A vanadium substitutional on Ti in anatase TiO2 (I41/amd) (charge -1, spin 1, about C2v symmetry, nucleus: V with 6 O at 1.93 to 2.07 Å, part of the defect and with the most spin) was studied in r2SCAN on HSE06 geometries (remark: transition-metal guests' couplings missed their lab check; the orbital term is left out, and may be large), where its isotropic part of the ⁵¹V A tensor equals -99.2 MHz and its A_dip(⁵¹V) (A∥ = A_iso + 2A_dip) equals 46.1 MHz.

silicon and titanium co-doped ZrO2, monoclinic P21/c polymorph, 3.12% and 3.12% of cation sites respectively (zero stress, one Zr30SiTiO64 special quasirandom structure (SQS)) was studied in r2SCAN+rVV10, where its average Bader charge of Si equals 3.29 e, its average Bader charge of Zr equals 2.68 e, its average Bader charge of Ti equals 2.34 e and its average Bader charge of O equals -1.35 e.

Within rev-vdW-DF2, CH2OH adsorbed on Ir(111) with a precoverage of 2.9 PF3 nm⁻² (lateral cell area: 1.03 nm²) is found to have a d_min(C–Ir), adsorbate C to surface Ir of 2.09 Å, a d_min(O–Ir), adsorbate O to surface Ir of 2.27 Å, an intra-adsorbate C–H bond length of 1.10 Å, an intra-adsorbate C–O bond length of 1.48 Å and an intra-adsorbate O–H bond length of 0.98 Å.

cyclo[CH(SiCl3)CHCHCHCH] adsorbed on the mixed Mo/Si termination of tetragonal-phase MoSi2(110) was studied in r2SCAN+rVV10//rev-vdW-DF2 (remark: the same calculation in rev-vdW-DF2 missed its lab check; some starts fell apart, so it may be short-lived), where its ΔE_ads (negative for stable adsorption) equals -1.93 eV and its reaction energy of formation from gaseous HCl, SiH4, CH4 and H2 equals 2.15 eV.

gaseous InH(NMe2) (name: (dimethylamido)hydridoindium) was studied in binary-encounter-Bethe (BEB) theory on G0W0 levels//ωB97X-D3(BJ) (remark: this method missed its lab check), where its peak value of the total electron ionisation cross-section Q_ion equals 14.0 Å².

Within transition-state theory on RPBE with r2SCAN+rVV10's prefactor, an isolated Ru adatom on Ta(110) with 25% Pb in the top layer (remark: not checked against measurements; probably depends on the cell's size; the added element's arrangement is assumed) is found to have a surface-diffusion hop rate per path, lowest-barrier direction, 25 °C of 3.8e-13 s⁻¹, a surface-diffusion hop rate per path, lowest-barrier direction, 100 °C of 3.7e-08 s⁻¹, a surface-diffusion hop rate per path, lowest-barrier direction, 250 °C of 0.018 s⁻¹ and a surface-diffusion hop rate per path, lowest-barrier direction, 400 °C of 26 s⁻¹.

Within DFT-r2SCAN, In on Hf's site next to Si on Hf's site in monoclinic HfO2 (P21/c) (charge -1) (remark: such values missed their lab check, which had only other elements) is found to have a Hf 4f initial-state CLS (binding-energy scale, perfect-crystal reference) of one atom at a distance of 3.7 Å from the defect centre of -0.48 eV, a Hf 4f initial-state CLS (binding-energy scale, perfect-crystal reference) of one atom at a distance of 4.3 Å from the defect centre of -0.40 eV, a Hf 4f initial-state CLS (binding-energy scale, perfect-crystal reference) of one atom at a distance of 4.5 Å from the defect centre of -0.24 eV and a Hf 4f initial-state CLS (binding-energy scale, perfect-crystal reference) of one atom at a distance of 4.9 Å from the defect centre of -0.52 eV.

the SnF3-NHSn(OH)3 + HF reaction in water (Sn–N cleavage, cluster model of an oxidized Sn nitride surface) (1 M etchant, 3 more waters treated explicitly, bond from the metal to the incoming group forms first) was studied in ωB97M-V/SMD//B3LYP-D4 (remark: this method missed its lab check; rough, as its top isn't a saddle; the metal has fewer neighbors than in many solids, so may react far more easily than its film; the metal may hold too few waters; ωB97M-V's barriers on metals are below measured ones; forms with a further bridge, which can be much lower, were left out), where its electronic part (gas phase) of the Gibbs activation barrier at 25 °C equals 36.3 kJ/mol, its implicit-solvent correction to the activation free energy at 25 °C equals 68.9 kJ/mol, its ZPE contribution to ΔG‡ at 25 °C equals -5.5 kJ/mol, its thermal enthalpy part of the Gibbs energy barrier at 25 °C equals 2.3 kJ/mol and its −TΔ‡S (25 °C) equals -5.9 kJ/mol.

Within DFT-HSE06, an Y–F defect pair (Y_Hf–F_O) in hafnon (HfSiO4) (most stable geometry for each charge state) (remark: the supercell may bias an open shell's anisotropy; not checked against measurements) is found to have a lowest principal value of the defect elastic dipole, q = +1, Fermi energy at the valence-band maximum (expansion positive) of 10.6 eV, a middle of the three eigenvalues of the elastic dipole P, charge state q = +1, Fermi level pinned at the VBM, P > 0 for expansion of 13.6 eV and an elastic dipole tensor, max. principal value (q = +1, EF at VBM, > 0 for expansion) of 18.9 eV.

the aqueous cleavage of the Si-O bond of Si(OH)3-OB(OH)2 (a cluster model of borosilicate glass) by OH⁻ with N(CH3)4⁺ (3 further explicit waters, etchant at 1 mol/L, its parts already together, associative path) was studied in PBE0-D3(BJ)/SMD//B3LYP-D4 (remark: this method missed its lab check; the change with temperature is unreliable), where its base-10 logarithm of the per-bond Eyring rate in s⁻¹ at 80 °C and a pre-associated etchant concentration of 1 mol L⁻¹ equals 3.8.

Within harmonic transition-state theory on RPBE//rev-vdW-DF2, the surface reaction Ni(CH2CHCH2)2_ad → Ni(CH2CHCH2)(CH2CCH2)_ad + H_ad on Si-terminated NiSi2(111) in the presence of 7.8 coadsorbed Cl per nm² (lateral cell area: 1.15 nm²) (remark: the surface itself rearranges; the layer rearranges into a higher form than its reference, and a lower one may exist; may be too fast, as any rise to the separated fragments isn't counted) is found to have a log10 of the reactive sticking coefficient at 300 °C, neglecting site blocking by the layer of -39.3.

Within PBEsol on rescaled r2SCAN geometries, an isolated 0.42 nm thick (111) slab of OsSi (Pm-3m) (5 atomic layers, Si-terminated on both sides, T = 300 K, transport along [1-21]) (remark: not checked against measurements) is found to have a width-normalized ballistic conductance at ΔEF = -0.2 eV of 3.29 G₀/nm, a width-normalized ballistic conductance at ΔEF = -0.1 eV of 3.68 G₀/nm, a width-normalized ballistic conductance at ΔEF = +0.1 eV of 4.03 G₀/nm and a width-normalized ballistic conductance at ΔEF = +0.2 eV of 3.53 G₀/nm.

A free-standing 0.78 nm thick (111) film of OsAl (Pm-3m) (9 atomic layers, both faces Al-terminated, 300 K, current along [10-1]) was studied in DFT-r2SCAN (remark: not checked against measurements), where its ballistic electrical conductance per unit transverse length equals 7.72 G₀/nm, its specific ballistic conductance Gb/A equals 0.768 ×10¹⁵ S/m², its ballistic conductance per unit area relative to bulk equals 0.565 and its electrical conductivity normalized to the bulk value for the same constant relaxation time equals 0.266.

Within r2SCAN + one-dimensional multiphonon theory with HSE06 coupling, an Ag substitutional on Al in alpha-Al2O3 (spin-polarized, total moment 1 μB at charge state -1 and 0 μB at charge state -2) (remark: from an extrapolated curve; other routes probably dominate; such values missed their lab check badly, and real capture can be far faster) is found to have a direct MPE hole capture cross section at 300 K (initial charge -2) of 6.8e-21 cm².

Within r2SCAN+rVV10, a parallel bilayer of GaSe-type InS with its upper layer shifted 1/6 of the cell's long diagonal from AbbA AbbA stacking (sites lettered from the bottom, anions in capitals, AbbA BccB is at 1/3) (remark: not checked against measurements) is found to have an E − E(AbbA BccB) of 55.26 meV per unit cell, an interlayer spacing d (between the facing atomic planes) of 3.442 Å and a potential step (top vacuum minus bottom vacuum) of 4.4 mV.

an O vacancy near the interface of HfSiO4 on Si(001) (7.1 Å into the amorphous HfSiO4 from interface 1, the upper (001) face of Si against HfSiO4, at a site bonded to 2 Hf + 1 Si) was studied in TASK (remark: one site in one model; shallow levels aren't counted; a nearby site is lower; a lower state of another sort isn't counted; a lower structure may be missing), where its stable charge state q for EF = EV (Si) equals 2 e and its equilibrium defect charge for the Fermi level at EC of Si equals 0.00 e.

gaseous Ru(CH3)CpCl2(CO) was studied in ωB97X-D3(BJ), where its μ_tot equals 7.74 D.

gaseous MgHCp was studied in ωB97X-D3(BJ), where its μ_tot equals 1.38 D.

Within r2SCAN+rVV10, magnesium and tantalum co-doped ZrO2, monoclinic P21/c polymorph, 6.25% and 12.5% of cation sites respectively (zero stress, one Zr26Ta4Mg2O64 special quasirandom structure (SQS)) is found to have a monoclinic angle of 99.1 ° and a volume per cation site of 34.43 Å^3.

Within r2SCAN+rVV10, a surface Al atom (bonded to H and 3 N; 0.1 Å above the adsorbate-free surface's top heavy atom) beside reacted GeH4 (split into GeH3 (on N) and H (on Al)) on bare (10-10) face of AlN (at a coverage of 1.08/nm²) (remark: other products may be lower) is found to have an Al–H bond length of 1.61 Å, a min. Al-N bond distance of 1.88 Å and a distance from Al to its farthest bonded N neighbor of 1.95 Å.

gaseous PdOF (name: fluorooxopalladium) was studied in binary-encounter-Bethe (BEB) theory on G0W0 levels//ωB97X-D3(BJ) (remark: not checked against measurements), where its ionization rate constant Kiz for Maxwellian electrons at Te = 2 eV equals 8.8e-17 m³/s, its ionization rate constant Kiz for Maxwellian electrons at Te = 3 eV equals 9.7e-16 m³/s, its ionization rate constant Kiz for Maxwellian electrons at Te = 5 eV equals 7.7e-15 m³/s and its ionization rate constant Kiz for Maxwellian electrons at Te = 10 eV equals 4.6e-14 m³/s.

gaseous IrI(CO)3 (name: tricarbonyliodoiridium) was studied in G0W0@ωB97X-D3(BJ)//ωB97X-D3(BJ) (remark: not checked against measurements), where its EB of occupied level 1 (numbered from the HOMO, degenerate levels grouped) equals 8.8 eV, its EB of occupied level 2 (numbered from the HOMO, degenerate levels grouped) equals 9.0 eV, its EB of occupied level 3 (numbered from the HOMO, degenerate levels grouped) equals 9.0 eV, its EB of occupied level 4 (numbered from the HOMO, degenerate levels grouped) equals 10.3 eV, its EB of occupied level 5 (numbered from the HOMO, degenerate levels grouped) equals 10.5 eV and its EB of occupied level 6 (numbered from the HOMO, degenerate levels grouped) equals 10.7 eV.

Within PBEsol on r2SCAN+rVV10 geometries, an unsupported 6-cation-layer (010) slab cleaved from ferroelectric o-ZrO2 (Pca21) (polar along c, each face carrying 2 NH in place of 2 O per 27 Å²) (remark: not checked against measurements; the bare film is only metastable) is found to have a reaction energy relative to the bare film per O replaced by NH, with NH3 consumed and H2O released (negative if favorable) of 0.798 eV.

Within DFT-HSE06, defect complex of N_O and H near the interface of amorphous Al2O3 on amorphous InGaZnO4 (in the amorphous InGaZnO4, 0.6 Å away from interface 2) (remark: one site in one model; a metastable level; the glass itself may hold the carrier; the passivant doesn't stay bonded at the defect; this method missed its lab check) is found to have a (+2/+1) charge transition level above the a-InGaZnO4 VBM of 2.00 eV and a (+1/0) charge transition level above the a-InGaZnO4 VBM of 0.92 eV.